Computed values

gamma-MoC (P-6m2), +2% uniaxial strain along [1-100] by HSE06 -> theoretical band gap 0.00 eV; vs measured: unstrained MoC (phase not stated): band gap = 0 eV (a metal, no gap)
Ba3GeAlSn2 (No. 44), uniaxial ε_[100] = -4.5%, ε_⊥ = 0 by r2SCAN+D3(BJ) -> density of states within about 0.2 eV of the Fermi level 0.483 states/eV per atom, energy relative to the unstrained cell 17.47 meV/atom, uniaxial stress, positive in tension -3.792 GPa
CeRuAsO (No. 129) by MACE-MPA-0 (machine-learned potential) -> elastic constant C44 63.04 GPa, Poisson's ratio (Hill average) 0.277, longitudinal speed of sound in a polycrystal 5.232 km/s, transverse speed of sound in a polycrystal 2.907 km/s, elastic Debye temperature 376.3 K
CuNiO2 (No. 98), biaxially strained by +3% in the (100) plane, cell otherwise fixed by PBEsol -> theoretical band gap 0.00 eV; vs measured: CuNiO2 (phase not stated): band gap = 2.4 eV (sol-gel film, grain size 115 nm)
Sr2FePbO6 (No. 87) by HSE06 (remark: not the ground state) -> density of states within about 0.2 eV of the Fermi level 0.054 states/eV per atom, spin polarisation near the Fermi level 90.90 %, largest spin moment on one atom 3.473 μB
NdZnAl (P-62m) by r²SCAN -> net magnetic moment 1.28 μB/atom
Ni2CoAl3 (No. 123), lattice parameters set to Pt2CoAl3 values by HSE06 -> density of states within about 0.2 eV of the Fermi level 0.233 states/eV per atom
Ti4Nb4Mo4CoCu3 (No. 215) by r²SCAN -> lattice constant a 6.272 Å, density 8.053 g/cm³, mean distance to the nearest neighbour 2.702 Å
Pb4Sn3S6Se (No. 8), uniaxial [010] strain of +1% by SG4 -> energy relative to the unstrained cell 0.436 meV/atom, uniaxial stress, positive in tension 0.582 GPa
In8N3As4P (P3m1) by HSE06 -> density of states within about 0.4 eV of the Fermi level 0.074 states/eV per atom
Sr2FeCuP2 (No. 187) by MS0 (remark: not the ground state; doubtful: the cell isn't fully relaxed) -> theoretical band gap 0.00 eV
Sc2Cu2Al2InSn (No. 65) by PET-MAD-S 1.6 (machine-learned potential) -> shear modulus (Hill average) 51.19 GPa, Young's modulus (Hill average) 127.8 GPa, Poisson's ratio (Hill average) 0.248, longitudinal speed of sound in a polycrystal 5.093 km/s, transverse speed of sound in a polycrystal 2.947 km/s, elastic Debye temperature 373.2 K